Relaxed structures from a DFT study of Ge on Si's site at the Si core of the basal 30° Shockley partial in SiC (P63mc)

They can include metastable forms and reference structures, such as a clean host or a free molecule. Learned potentials proposed many of the starting structures, and made any amorphous part.

The defect in the dipole's cell (C448GeSi447, charge +2), relaxed in r2SCAN:
896
Lattice="19.1785 -20.1684 -0.681 18.2296 20.1684 0.7312 0 0 12.3107" pbc="T T T"
C 20.718 -0.311 0.03
Si 11.868 0.266 0.048
Si 17.145 0.313 0.039
Si 20.818 -2.202 0.144
C 15.397 -0.329 0.092
C 17.271 -17.957 0.181
Si 20.837 -17.332 0.188
C 20.887 -15.442 0.243
C 20.898 -5.353 0.247
Si 19.104 -4.729 0.234
C 19.056 -2.833 0.166
C 24.44 -2.803 0.199
Si 15.491 -2.218 0.197
Si 26.22 -2.18 0.232
C 15.553 -15.433 0.277
Si 19.117 -14.807 0.253
C 19.141 -12.913 0.286
C 24.502 -12.927 0.311
Si 15.588 -12.284 0.321
Si 20.927 -12.29 0.288
C 15.592 -10.402 0.323
C 20.932 -10.398 0.301
Si 17.37 -9.77 0.301
Si 22.714 -9.766 0.323
C 17.362 -7.878 0.285
C 22.706 -7.862 0.319
Si 15.582 -7.259 0.299
Si 20.917 -7.246 0.286
C 15.563 -5.374 0.274
Si 13.781 -4.754 0.313
Si 24.471 -4.708 0.284
C 13.743 -2.862 0.278
Si 10.25 -2.316 0.337
C 13.806 -12.902 0.361
C 10.257 -10.389 0.427
C 26.288 -10.405 0.383
Si 12.037 -9.77 0.375
Si 28.071 -9.775 0.448
C 12.033 -7.891 0.356
Si 10.253 -7.281 0.417
Si 26.284 -7.224 0.391
C 10.249 -5.412 0.421
C 26.28 -5.306 0.36
C 28.067 -7.858 0.472
Si 8.479 -4.782 0.495
Si 29.894 -4.715 0.534
C 8.486 -2.905 0.534
C 31.671 -5.351 0.587
C 29.932 -2.805 0.589
Si 4.998 -2.22 0.646
Si 8.667 0.248 0.59
C 3.218 -2.844 0.66
Si 31.753 -2.202 0.674
C 5.072 -0.327 0.745
C 31.86 -0.3 0.816
Si 3.326 0.313 0.771
Si 35.425 0.322 0.825
Si 30.149 0.371 0.868
C 3.425 2.203 0.868
Si 7.051 2.787 0.935
Si 33.749 2.85 0.948
C 8.848 2.115 0.988
C 30.211 2.244 1.009
C 7.09 4.685 0.993
Si 5.304 5.337 0.96
Si 7.112 7.857 1.038
Si 28.506 2.959 1.148
Si 10.698 5.295 1.121
Si 32.025 5.382 1.062
C 10.69 7.211 1.122
C 28.481 4.805 1.168
Si 26.705 5.428 1.249
C 26.709 7.297 1.236
Si 12.473 7.85 1.204
Si 28.487 7.913 1.173
C 12.465 9.753 1.213
Si 24.925 10.405 1.229
C 24.928 12.283 1.223
Si 12.473 12.916 1.242
C 24.999 2.269 1.334
C 12.498 4.684 1.259
C 23.182 4.758 1.331
Si 16.076 5.351 1.33
Si 21.398 5.379 1.35
C 16.053 7.247 1.284
C 21.384 7.267 1.313
Si 17.827 7.878 1.306
Si 23.15 7.904 1.288
C 17.818 9.766 1.292
C 23.149 9.779 1.267
Si 14.249 10.387 1.259
Si 19.595 10.401 1.292
C 14.253 12.291 1.277
C 19.603 12.294 1.298
Si 17.827 12.915 1.305
Si 23.158 12.912 1.269
C 17.851 14.805 1.333
C 23.173 14.793 1.298
Si 16.082 15.436 1.33
Si 21.41 15.432 1.333
C 14.342 2.19 1.426
C 19.708 2.216 1.439
Si 12.524 2.786 1.356
Si 17.915 2.839 1.434
Si 23.208 2.878 1.387
C 17.866 4.727 1.363
C 16.13 17.333 1.388
Si 17.924 17.963 1.408
Si 19.805 0.322 1.549
Si 25.078 0.393 1.491
C 18.001 19.859 1.486
C 18.062 -0.321 1.583
C 23.37 -0.295 1.56
Si 14.452 0.299 1.605
C 19.931 -17.959 1.712
Si 18.172 -17.326 1.729
C 16.395 -2.845 1.736
C 21.736 -2.821 1.705
Si 18.149 -2.21 1.692
Si 23.503 -2.191 1.706
C 12.664 -0.351 1.696
C 18.216 -15.438 1.786
Si 16.452 -14.801 1.816
Si 21.794 -14.815 1.792
C 16.471 -12.911 1.85
C 21.819 -12.916 1.825
Si 18.254 -12.288 1.83
Si 23.607 -12.296 1.848
C 18.26 -10.401 1.838
Si 20.039 -9.768 1.837
C 14.694 -7.88 1.847
C 20.031 -7.871 1.826
Si 18.247 -7.252 1.818
C 18.226 -5.364 1.784
C 23.582 -5.337 1.824
Si 16.44 -4.738 1.795
Si 21.78 -4.721 1.781
C 27.189 -2.742 1.836
Si 12.828 -2.233 1.809
Si 12.926 -12.27 1.91
C 12.927 -10.397 1.905
C 23.609 -10.397 1.868
Si 14.703 -9.768 1.865
Si 25.393 -9.766 1.913
C 25.387 -7.851 1.92
Si 12.913 -7.263 1.883
Si 23.596 -7.238 1.863
C 12.894 -5.378 1.868
Si 11.113 -4.755 1.944
Si 27.184 -4.682 1.909
Si 9.363 -9.769 1.975
C 9.362 -7.897 1.962
Si 7.589 -7.272 2.022
Si 28.966 -7.236 2.029
C 7.598 -5.399 2.044
C 28.972 -5.322 2.043
C 11.067 -2.831 1.951
Si 5.838 -4.748 2.103
Si 32.582 -4.727 2.149
Si 7.665 -2.257 2.115
Si 29.017 -2.189 2.113
C 5.875 -2.855 2.16
C 32.627 -2.825 2.211
Si 2.349 -2.208 2.209
C 7.826 -0.366 2.193
Si 34.433 -2.204 2.252
C 2.418 -0.313 2.287
C 29.152 -0.274 2.344
C 34.512 -0.306 2.348
Si 0.669 0.32 2.307
Si 6.026 0.288 2.274
Si 32.765 0.335 2.377
C 6.125 2.175 2.441
Si 4.345 2.82 2.425
C 32.845 2.22 2.481
C 4.394 4.713 2.483
Si 9.781 2.726 2.619
Si 31.108 2.875 2.554
C 9.792 4.645 2.624
C 31.125 4.753 2.606
Si 8.001 5.308 2.557
C 8.008 7.221 2.582
C 27.594 2.338 2.708
Si 29.373 5.424 2.692
C 29.375 7.293 2.701
Si 9.793 7.846 2.651
C 9.787 9.754 2.677
Si 11.57 10.388 2.742
Si 27.607 0.543 2.758
C 25.825 4.795 2.809
Si 13.395 5.329 2.8
C 13.376 7.231 2.759
C 24.043 7.285 2.826
Si 15.154 7.866 2.811
Si 20.491 7.889 2.849
Si 25.815 7.912 2.781
C 15.144 9.76 2.805
C 20.485 9.772 2.83
C 25.815 9.78 2.76
Si 16.925 10.395 2.828
Si 22.26 10.407 2.811
C 11.569 12.299 2.767
C 16.931 12.292 2.839
C 22.267 12.292 2.81
Si 15.153 12.913 2.825
Si 20.495 12.917 2.837
C 11.608 2.136 2.897
C 22.357 2.232 2.945
Si 25.82 2.938 2.852
C 15.192 4.714 2.87
C 20.527 4.738 2.901
Si 18.742 5.364 2.895
Si 24.045 5.407 2.855
C 18.721 7.257 2.852
C 15.176 14.808 2.854
C 20.516 14.803 2.866
Si 18.75 15.436 2.882
C 18.793 17.33 2.937
C 17.04 2.206 2.982
Si 15.238 2.825 2.954
Si 20.57 2.852 2.964
C 15.406 -0.334 3.136
C 20.704 -0.312 3.106
C 26.04 -0.265 3.082
Si 17.149 0.311 3.096
Si 22.44 0.339 3.071
C 19.052 -2.833 3.245
Si 20.812 -2.201 3.224
C 17.269 -17.956 3.256
Si 20.839 -17.332 3.263
C 20.888 -15.442 3.32
Si 19.117 -14.807 3.33
C 15.564 -5.375 3.348
C 20.896 -5.354 3.326
Si 19.102 -4.73 3.312
C 13.744 -2.866 3.334
C 24.443 -2.794 3.279
Si 15.491 -2.221 3.262
Si 26.224 -2.166 3.318
Si 11.793 0.256 3.297
C 15.553 -15.432 3.353
C 13.806 -12.901 3.437
C 19.141 -12.913 3.364
C 24.499 -12.924 3.389
Si 15.588 -12.283 3.396
Si 20.927 -12.29 3.365
C 15.592 -10.402 3.398
C 20.932 -10.398 3.379
Si 17.37 -9.77 3.378
Si 22.714 -9.767 3.401
C 12.033 -7.891 3.433
C 17.362 -7.878 3.361
C 22.705 -7.863 3.397
Si 15.583 -7.259 3.376
Si 20.917 -7.247 3.364
C 26.279 -5.307 3.44
Si 13.783 -4.756 3.385
Si 24.472 -4.704 3.364
C 10.256 -10.388 3.504
C 26.288 -10.405 3.461
Si 12.037 -9.769 3.45
Si 28.071 -9.775 3.526
Si 10.253 -7.283 3.485
Si 26.283 -7.224 3.47
C 10.248 -5.414 3.492
C 28.066 -7.858 3.55
Si 8.476 -4.788 3.584
Si 29.89 -4.705 3.612
C 8.474 -2.916 3.645
Si 10.229 -2.315 3.598
C 31.667 -5.346 3.664
C 3.219 -2.843 3.732
C 29.919 -2.788 3.665
Si 5 -2.22 3.716
Si 31.742 -2.195 3.751
C 5.082 -0.326 3.788
Si 3.33 0.313 3.828
Si 8.594 0.263 3.84
C 31.83 -0.292 3.891
Si 35.424 0.323 3.899
C 3.428 2.202 3.942
Si 30.102 0.38 3.986
Si 7.037 2.802 4.02
Si 33.747 2.852 4.025
Si 5.301 5.342 4.039
C 8.812 2.139 4.084
C 30.198 2.253 4.091
C 7.082 4.695 4.072
Si 32.025 5.383 4.139
Si 7.112 7.856 4.116
C 10.219 -0.505 4.16
Si 28.481 2.953 4.246
C 28.48 4.806 4.241
Si 10.7 5.295 4.195
C 10.691 7.211 4.198
Si 28.486 7.914 4.25
C 12.504 4.688 4.33
Si 26.705 5.429 4.329
C 26.708 7.299 4.313
Si 12.473 7.85 4.282
C 12.465 9.753 4.291
C 23.149 9.779 4.344
Si 14.248 10.389 4.337
Si 24.925 10.405 4.306
C 24.929 12.284 4.299
Si 12.471 12.919 4.32
Si 23.158 12.912 4.344
C 24.988 2.261 4.413
Si 12.537 2.796 4.427
C 17.865 4.726 4.442
C 23.18 4.757 4.409
Si 16.074 5.349 4.408
Si 21.398 5.379 4.427
C 16.052 7.246 4.362
C 21.383 7.268 4.391
Si 17.826 7.878 4.384
Si 23.15 7.904 4.366
C 17.817 9.766 4.369
Si 19.595 10.401 4.37
C 14.251 12.293 4.355
C 19.603 12.294 4.376
Si 17.827 12.915 4.383
C 17.851 14.806 4.411
C 23.174 14.794 4.371
Si 16.082 15.436 4.407
Si 21.41 15.433 4.408
C 14.359 2.192 4.499
C 19.705 2.216 4.518
Si 17.912 2.837 4.513
Si 23.208 2.876 4.465
C 16.13 17.334 4.464
Si 17.924 17.963 4.485
C 23.349 -0.294 4.618
Si 19.795 0.321 4.628
Si 25.068 0.376 4.568
C 17.999 19.859 4.563
C 18.044 -0.32 4.664
Si 14.537 0.298 4.667
C 19.934 -17.96 4.788
Si 18.173 -17.327 4.805
C 16.384 -2.842 4.815
C 21.731 -2.823 4.781
Si 18.142 -2.209 4.771
Si 23.495 -2.184 4.781
C 12.849 -0.366 4.753
C 18.216 -15.439 4.863
Si 16.451 -14.8 4.893
Si 21.791 -14.811 4.87
C 16.471 -12.91 4.927
C 21.817 -12.914 4.903
Si 18.254 -12.287 4.908
Si 23.607 -12.296 4.927
C 18.259 -10.4 4.916
C 23.609 -10.397 4.946
Si 14.708 -9.773 4.943
Si 20.039 -9.768 4.915
C 14.706 -7.892 4.925
C 20.029 -7.871 4.904
Si 18.245 -7.252 4.896
Si 23.596 -7.237 4.94
C 12.928 -5.417 4.945
C 18.223 -5.363 4.862
C 23.581 -5.338 4.901
Si 16.435 -4.737 4.873
Si 21.779 -4.722 4.859
C 27.191 -2.739 4.913
Si 12.874 -2.26 4.883
Si 12.926 -12.267 4.987
C 12.928 -10.394 4.982
Si 25.393 -9.766 4.991
C 9.365 -7.888 5.04
C 25.387 -7.851 4.999
Si 12.93 -7.283 4.961
Si 11.154 -4.835 5.018
Si 27.186 -4.675 4.988
C 11.168 -3.007 5.021
Si 9.365 -9.765 5.053
Si 7.588 -7.274 5.101
Si 28.966 -7.233 5.106
C 7.59 -5.403 5.124
C 28.972 -5.319 5.12
Si 5.828 -4.754 5.181
Si 32.583 -4.726 5.224
C 5.843 -2.868 5.24
Si 7.602 -2.25 5.197
Si 29.015 -2.16 5.207
C 32.629 -2.824 5.282
Si 2.356 -2.208 5.287
Si 34.433 -2.203 5.326
C 7.614 -0.357 5.294
C 2.437 -0.313 5.362
C 34.515 -0.305 5.418
Si 0.677 0.319 5.382
Si 5.929 0.304 5.365
Si 32.769 0.337 5.447
C 29.142 -0.257 5.472
C 6.101 2.189 5.521
Si 4.335 2.832 5.505
C 32.845 2.223 5.555
Si 31.105 2.877 5.631
C 4.388 4.721 5.561
Si 8.003 5.308 5.634
Si 9.8 2.74 5.686
C 9.797 4.652 5.701
C 31.126 4.757 5.682
C 8.008 7.221 5.66
Si 9.793 7.845 5.728
C 27.586 2.376 5.782
Si 29.375 5.431 5.763
C 13.375 7.229 5.838
C 29.376 7.3 5.775
C 9.787 9.754 5.754
C 25.816 9.783 5.837
Si 11.57 10.388 5.82
C 11.569 12.3 5.844
C 10.245 -0.514 5.9
Si 25.829 2.942 5.918
C 25.82 4.802 5.886
Si 13.393 5.325 5.881
Si 24.045 5.409 5.932
C 18.722 7.256 5.93
C 24.041 7.288 5.903
Si 15.153 7.865 5.888
Si 20.491 7.889 5.927
Si 25.815 7.913 5.858
C 15.143 9.759 5.882
C 20.486 9.773 5.908
Si 16.925 10.394 5.905
Si 22.261 10.407 5.888
C 16.931 12.292 5.916
C 22.268 12.294 5.888
Si 15.153 12.914 5.903
Si 20.495 12.917 5.915
C 15.176 14.809 5.93
C 20.517 14.804 5.943
C 11.639 2.155 5.957
C 22.359 2.231 6.025
Si 15.235 2.823 6.035
Si 20.572 2.851 6.042
C 15.191 4.713 5.951
C 20.528 4.737 5.978
Si 18.743 5.363 5.972
Si 18.751 15.437 5.959
C 18.797 17.332 6.013
C 25.947 -0.285 6.091
Si 22.445 0.338 6.142
Si 27.582 0.559 6.136
C 17.037 2.207 6.065
C 15.398 -0.329 6.248
C 20.706 -0.313 6.184
Si 11.869 0.266 6.204
Si 17.146 0.312 6.195
C 17.27 -17.956 6.332
Si 20.837 -17.332 6.343
C 19.052 -2.834 6.321
Si 20.812 -2.202 6.3
C 15.553 -15.432 6.43
C 20.887 -15.442 6.398
Si 19.116 -14.807 6.408
C 19.141 -12.913 6.442
Si 20.927 -12.29 6.444
C 17.362 -7.878 6.441
Si 20.917 -7.247 6.442
C 15.563 -5.374 6.429
C 20.896 -5.354 6.403
Si 19.102 -4.73 6.389
Si 24.47 -4.704 6.441
C 13.743 -2.862 6.433
C 24.431 -2.802 6.355
Si 15.491 -2.218 6.353
Si 26.203 -2.151 6.374
C 13.806 -12.9 6.515
C 24.502 -12.927 6.467
Si 15.588 -12.283 6.476
C 15.593 -10.401 6.478
C 20.932 -10.398 6.457
C 26.288 -10.405 6.538
Si 12.038 -9.769 6.53
Si 17.37 -9.77 6.456
Si 22.713 -9.766 6.479
C 12.033 -7.89 6.511
C 22.705 -7.862 6.475
Si 15.582 -7.258 6.455
Si 26.284 -7.221 6.548
C 26.279 -5.303 6.518
Si 13.781 -4.754 6.468
Si 10.25 -2.316 6.492
C 10.257 -10.387 6.582
Si 28.071 -9.774 6.603
C 28.066 -7.857 6.627
Si 10.253 -7.281 6.573
C 10.249 -5.412 6.577
C 31.671 -5.349 6.741
Si 8.479 -4.782 6.65
Si 29.896 -4.705 6.687
C 8.486 -2.905 6.689
C 29.936 -2.798 6.738
Si 8.667 0.248 6.746
C 3.218 -2.844 6.815
Si 4.998 -2.22 6.802
Si 31.755 -2.195 6.826
C 5.072 -0.327 6.9
Si 3.325 0.313 6.926
C 31.876 -0.295 6.965
Si 35.425 0.323 6.973
Si 30.151 0.356 7.035
C 3.424 2.203 7.023
C 8.848 2.115 7.143
Si 7.051 2.787 7.09
Si 33.748 2.851 7.101
C 7.09 4.685 7.148
Si 5.304 5.337 7.116
C 30.203 2.249 7.165
Si 32.024 5.385 7.216
Si 7.112 7.857 7.194
Si 28.487 2.986 7.295
C 28.491 4.833 7.317
Si 10.698 5.295 7.276
C 10.691 7.211 7.277
Si 28.487 7.914 7.327
C 12.498 4.684 7.414
Si 26.709 5.432 7.401
C 16.053 7.247 7.439
C 26.708 7.302 7.39
Si 12.473 7.851 7.36
Si 23.151 7.903 7.444
C 12.465 9.753 7.368
C 17.818 9.766 7.447
C 23.149 9.779 7.423
Si 14.249 10.388 7.414
Si 19.595 10.401 7.448
Si 24.925 10.405 7.384
C 14.252 12.292 7.432
C 24.928 12.283 7.378
Si 12.473 12.919 7.397
Si 23.158 12.912 7.424
C 25 2.255 7.489
Si 12.524 2.786 7.511
Si 23.217 2.872 7.543
C 17.867 4.727 7.519
C 23.182 4.755 7.487
Si 16.076 5.35 7.486
Si 21.4 5.378 7.505
C 21.384 7.266 7.469
Si 17.827 7.878 7.461
C 19.603 12.294 7.453
Si 17.827 12.915 7.46
C 17.851 14.806 7.488
C 23.173 14.793 7.454
Si 16.082 15.437 7.484
Si 21.41 15.433 7.488
C 16.129 17.335 7.539
Si 25.067 0.362 7.628
C 14.342 2.19 7.582
C 19.708 2.216 7.596
Si 17.915 2.839 7.59
Si 17.924 17.964 7.561
C 18 19.86 7.636
C 18.062 -0.321 7.741
C 23.348 -0.298 7.711
Si 19.805 0.322 7.706
Si 18.149 -2.21 7.849
Si 14.453 0.299 7.76
C 19.93 -17.959 7.866
Si 18.171 -17.327 7.883
C 18.215 -15.439 7.941
Si 21.794 -14.815 7.947
C 18.226 -5.364 7.94
Si 21.779 -4.722 7.937
C 16.395 -2.845 7.892
C 21.731 -2.823 7.861
Si 23.497 -2.188 7.859
C 12.665 -0.351 7.852
Si 16.451 -14.801 7.971
C 16.471 -12.911 8.005
C 21.819 -12.916 7.98
Si 18.254 -12.288 7.986
Si 23.607 -12.296 8.003
C 18.26 -10.401 7.993
C 23.609 -10.397 8.023
Si 14.704 -9.767 8.021
Si 20.039 -9.768 7.993
C 14.695 -7.879 8.003
C 20.03 -7.872 7.982
Si 12.914 -7.262 8.039
Si 18.247 -7.252 7.974
Si 23.596 -7.236 8.019
C 12.895 -5.378 8.023
C 23.581 -5.336 7.981
Si 16.44 -4.738 7.951
C 27.206 -2.72 7.982
Si 12.828 -2.233 7.965
Si 12.927 -12.266 8.066
C 12.928 -10.394 8.06
Si 9.364 -9.769 8.13
Si 25.393 -9.765 8.068
C 9.362 -7.897 8.117
C 25.387 -7.85 8.076
Si 11.113 -4.755 8.099
Si 27.191 -4.666 8.061
C 11.068 -2.831 8.106
Si 7.589 -7.272 8.177
Si 28.966 -7.233 8.182
C 7.597 -5.399 8.2
C 28.975 -5.321 8.196
Si 5.838 -4.748 8.258
Si 32.585 -4.728 8.302
C 5.875 -2.855 8.315
Si 7.665 -2.257 8.271
Si 29.053 -2.17 8.279
C 7.826 -0.366 8.349
C 32.634 -2.826 8.361
Si 2.348 -2.208 8.364
Si 34.438 -2.203 8.405
C 2.417 -0.313 8.441
Si 6.025 0.288 8.429
C 34.528 -0.306 8.5
Si 0.667 0.32 8.461
Si 32.784 0.333 8.526
Si 27.646 0.557 8.523
C 29.281 -0.292 8.573
C 6.125 2.175 8.596
C 32.851 2.222 8.633
Si 4.345 2.82 8.58
C 4.394 4.713 8.638
Si 31.11 2.875 8.7
Si 8.001 5.308 8.712
C 8.008 7.221 8.738
Si 9.781 2.726 8.774
C 9.792 4.645 8.779
C 31.128 4.756 8.76
Si 29.379 5.436 8.841
Si 9.793 7.846 8.806
C 9.787 9.754 8.832
C 27.626 2.377 8.862
C 13.376 7.231 8.914
C 29.378 7.303 8.857
Si 25.815 7.912 8.935
C 25.815 9.78 8.915
Si 11.57 10.388 8.897
C 11.57 12.3 8.921
Si 25.852 2.932 8.989
C 15.192 4.714 9.025
C 25.829 4.795 8.961
Si 13.395 5.329 8.955
Si 24.05 5.406 9.007
C 18.722 7.256 9.008
C 24.043 7.285 8.981
Si 15.154 7.865 8.966
Si 20.491 7.888 9.004
C 15.144 9.759 8.96
C 20.486 9.772 8.986
Si 16.925 10.394 8.983
Si 22.26 10.407 8.966
C 16.932 12.292 8.994
C 22.267 12.293 8.966
Si 15.154 12.913 8.98
Si 20.495 12.917 8.992
C 15.178 14.808 9.008
C 20.515 14.803 9.021
Si 18.749 15.436 9.037
C 11.608 2.136 9.053
C 17.04 2.206 9.138
C 22.36 2.23 9.103
Si 15.238 2.824 9.11
Si 20.572 2.851 9.12
C 20.529 4.737 9.056
Si 18.743 5.363 9.05
C 18.792 17.331 9.091
C 26.071 -0.244 9.201
Si 22.446 0.339 9.224
C 15.406 -0.334 9.293
C 20.708 -0.312 9.268
Si 17.15 0.312 9.253
C 17.271 -17.957 9.413
Si 20.838 -17.333 9.419
C 19.053 -2.833 9.402
C 24.452 -2.788 9.429
Si 15.492 -2.221 9.418
Si 20.814 -2.202 9.38
C 15.553 -15.433 9.509
C 20.888 -15.442 9.476
Si 19.116 -14.808 9.485
C 19.141 -12.913 9.519
C 24.5 -12.924 9.544
Si 20.927 -12.29 9.521
C 20.932 -10.398 9.534
Si 17.37 -9.77 9.533
C 17.362 -7.878 9.517
Si 15.583 -7.259 9.532
Si 20.917 -7.247 9.52
C 15.564 -5.375 9.504
C 20.896 -5.354 9.482
Si 13.783 -4.756 9.541
Si 19.103 -4.73 9.468
Si 24.478 -4.698 9.516
C 13.744 -2.866 9.49
Si 26.237 -2.135 9.452
Si 11.792 0.256 9.452
C 13.806 -12.901 9.594
Si 15.588 -12.283 9.552
C 15.593 -10.402 9.553
C 26.288 -10.405 9.616
Si 12.038 -9.769 9.606
Si 22.714 -9.767 9.556
C 12.033 -7.891 9.589
C 22.705 -7.863 9.553
Si 10.253 -7.283 9.641
Si 26.285 -7.221 9.623
C 10.248 -5.414 9.647
C 26.283 -5.301 9.592
C 10.257 -10.388 9.661
Si 28.071 -9.774 9.68
C 28.067 -7.857 9.704
Si 8.476 -4.788 9.739
C 31.675 -5.354 9.819
Si 29.899 -4.717 9.764
C 8.474 -2.916 9.8
C 29.944 -2.817 9.819
Si 10.229 -2.315 9.753
C 3.219 -2.843 9.887
Si 5 -2.22 9.871
Si 31.762 -2.197 9.906
C 5.081 -0.326 9.943
Si 3.329 0.312 9.983
Si 8.594 0.263 9.995
C 31.892 -0.298 10.053
Si 35.427 0.322 10.057
Si 30.172 0.36 10.085
C 3.427 2.202 10.097
C 8.812 2.139 10.239
C 30.22 2.244 10.246
Si 7.036 2.802 10.175
Si 33.749 2.85 10.179
C 7.082 4.695 10.228
Si 5.301 5.342 10.194
C 10.219 -0.506 10.315
Si 32.025 5.383 10.293
Si 7.112 7.857 10.271
Si 28.511 2.969 10.355
C 28.491 4.819 10.396
Si 10.7 5.295 10.35
C 10.691 7.211 10.353
Si 12.473 7.85 10.437
Si 28.488 7.914 10.407
C 12.465 9.753 10.446
C 12.504 4.688 10.485
Si 26.711 5.429 10.476
C 16.052 7.246 10.517
C 21.384 7.267 10.546
C 26.71 7.299 10.468
Si 17.826 7.877 10.539
Si 23.151 7.903 10.52
C 17.818 9.766 10.525
C 23.149 9.779 10.5
Si 14.249 10.387 10.492
Si 19.595 10.401 10.525
Si 24.925 10.405 10.461
C 14.254 12.29 10.51
C 19.603 12.294 10.531
C 24.929 12.284 10.455
Si 12.475 12.916 10.474
Si 17.828 12.915 10.538
Si 23.158 12.912 10.5
C 23.173 14.794 10.527
C 25.003 2.267 10.564
Si 12.537 2.796 10.582
Si 23.215 2.876 10.617
C 17.865 4.726 10.597
C 23.183 4.757 10.563
Si 16.074 5.349 10.564
Si 21.4 5.379 10.582
C 17.852 14.805 10.567
Si 16.083 15.436 10.563
Si 21.41 15.433 10.563
C 16.13 17.334 10.62
Si 17.924 17.963 10.641
Si 25.092 0.388 10.68
C 14.359 2.192 10.654
C 19.707 2.216 10.674
Si 17.913 2.837 10.668
C 18.001 19.859 10.72
C 18.047 -0.32 10.822
C 23.377 -0.295 10.782
Si 14.537 0.298 10.823
Si 19.798 0.322 10.786
C 19.933 -17.96 10.945
C 21.739 -2.82 10.936
Si 18.143 -2.209 10.927
Si 23.507 -2.189 10.933
C 12.849 -0.366 10.909
Si 18.173 -17.328 10.962
C 18.216 -15.439 11.019
Si 16.451 -14.801 11.049
Si 21.791 -14.811 11.026
C 18.223 -5.363 11.018
Si 16.435 -4.736 11.029
Si 21.782 -4.721 11.013
C 16.385 -2.841 10.971
Si 12.874 -2.26 11.038
C 16.471 -12.911 11.083
C 21.817 -12.914 11.058
Si 12.926 -12.269 11.144
Si 18.254 -12.288 11.063
Si 23.607 -12.296 11.082
C 12.928 -10.395 11.138
C 18.259 -10.401 11.071
C 23.61 -10.397 11.101
Si 14.708 -9.774 11.098
Si 20.039 -9.768 11.071
Si 25.393 -9.766 11.145
C 14.705 -7.892 11.08
C 20.029 -7.871 11.06
Si 12.93 -7.283 11.116
Si 18.245 -7.252 11.051
Si 23.597 -7.237 11.094
C 12.928 -5.417 11.101
C 23.584 -5.336 11.054
Si 27.189 -4.675 11.138
C 27.203 -2.73 11.066
Si 9.365 -9.765 11.209
C 9.365 -7.889 11.196
C 25.388 -7.85 11.152
Si 11.154 -4.835 11.173
C 11.168 -3.007 11.176
Si 7.588 -7.274 11.256
Si 28.966 -7.236 11.261
C 7.59 -5.404 11.28
C 28.975 -5.324 11.275
Si 5.828 -4.754 11.336
Si 29.044 -2.201 11.342
Si 32.585 -4.73 11.381
C 5.843 -2.868 11.395
C 32.633 -2.829 11.444
Si 2.355 -2.208 11.442
Si 7.602 -2.25 11.352
C 7.614 -0.357 11.449
Si 34.437 -2.204 11.486
C 2.437 -0.313 11.519
Si 0.677 0.318 11.54
Si 5.929 0.304 11.52
C 29.255 -0.31 11.58
C 34.526 -0.308 11.584
Si 32.784 0.332 11.605
C 6.101 2.189 11.677
C 32.853 2.22 11.715
Si 4.334 2.832 11.66
C 4.388 4.721 11.716
Si 9.8 2.74 11.841
Si 31.116 2.876 11.777
C 31.128 4.754 11.84
Si 8.003 5.308 11.789
C 8.008 7.221 11.816
Ge 27.621 0.53 11.88
C 27.603 2.403 11.927
C 9.797 4.653 11.856
Si 29.377 5.426 11.92
C 29.376 7.295 11.937
Si 9.793 7.845 11.883
C 9.787 9.754 11.909
C 25.823 4.804 12.04
Si 13.393 5.325 12.036
C 13.375 7.229 11.993
Si 15.153 7.864 12.044
Si 25.816 7.912 12.013
C 15.144 9.759 12.038
C 25.816 9.781 11.993
Si 11.57 10.387 11.975
Si 22.261 10.407 12.043
C 11.57 12.299 11.999
C 22.268 12.294 12.043
C 10.244 -0.514 12.055
C 11.639 2.155 12.112
Si 25.823 2.952 12.071
C 15.19 4.713 12.106
C 20.53 4.737 12.133
Si 18.743 5.363 12.127
Si 24.045 5.411 12.085
C 18.722 7.256 12.085
C 24.042 7.288 12.058
Si 20.491 7.889 12.082
C 20.486 9.772 12.063
Si 16.925 10.394 12.061
C 16.931 12.291 12.072
Si 15.154 12.912 12.058
Si 20.495 12.917 12.07
C 15.178 14.807 12.087
C 20.517 14.804 12.099
Si 18.751 15.437 12.115
C 17.037 2.207 12.22
C 22.363 2.231 12.178
Si 15.234 2.824 12.19
Si 20.573 2.851 12.196
C 18.796 17.332 12.17
C 25.993 -0.294 12.313
Si 22.459 0.341 12.299
